DFT results

Sc$_{3}$MgGeN$_{5}$ [Cmc2$_{1}$] by r²SCAN => formation energy -1.52 eV/atom
K2ZnSb2Te5 [No. 11] by HSEsol => formation energy -0.55 eV/atom